First-principles data

When RuCoNi2 [Imm2] (-1.5% uniaxial strain along [001]) is calculated with GGA-PBEsol, the DOS within ~0.2 eV of EF is 1.552 states/eV per atom, the mean magnitude of the group velocity on the Fermi surface is 2.150 10⁵ m/s, the spin polarization near the Fermi level is -8.91 %, the maximum local spin moment is 1.480 μB, the strain energy per atom is 2.728 meV atom⁻¹ and the uniaxial normal stress (compression negative) is -4.592 GPa.
When IrCo5Ni4 [P3m1] is calculated with TM, the net magnetization is 1.2 Bohr magnetons per atom.
When trigonal BaAl2Mn2O8 [P-3] is calculated with r²SCAN, the V/N is 16 Å³ per atom.
When rhombohedral Bi6O8S [R-3] is calculated with MACE-MPA-0 (machine-learned potential), the V/N is 18 Å³ per atom.
We ran r²SCAN on trigonal SrMnWO6 [P312] and found that its polycrystalline shear modulus in the Voigt-Reuss-Hill approximation is 49.56 GPa, its Young's modulus (Voigt–Reuss–Hill average) is 129.2 GPa, its elastic modulus C11 is 241.7 GPa, its elastic modulus C12 is 110.1 GPa, its elastic modulus C13 is 63.73 GPa and its elastic modulus C33 is 117.8 GPa.
When rhombohedral Ta7Pt6 [R-3m] (-0.5% strain applied along the [11-20] axis) is calculated with EAM (force field), the V/N is 17 Å³ per atom.
We ran HSE on tetragonal Sc3Mn2Ag [P4/mmm] (remark: doubtful: it relaxed to a cell whose proportions differ from the given one's by over 8%) and found that its net magnetization is 1.3 Bohr magnetons per atom.
When trigonal Zn6STe5 [P3m1] (+3% biaxial strain parallel to (10-10)) is calculated with PET-OMat-S (machine-learned potential), the strain energy per atom is 12.80 meV atom⁻¹ and the average in-plane normal stress (+ tensile, − compressive) is 2.379 GPa.
We ran HISS on cubic Ti7Co [Im-3m] and found that its DOS within ~0.2 eV of EF is 1.334 states/eV per atom.
We ran vdW-DF-C09 on tetragonal AgBSe2 [I-42d] and found that its V/N is 19 Å³ per atom.
We ran r²SCAN on orthorhombic ordered Ta0.5Nb0.5As [Imm2] (-2.4% biaxial strain parallel to (001)) and found that its strain energy per atom is 21.42 meV atom⁻¹ and its average in-plane normal stress (+ tensile, − compressive) is -8.372 GPa.
When orthorhombic RuSb4 [C222_1] is calculated with LDA, the min. optical phonon freq. at Γ (imag. as negative) is 62.56 cm-1.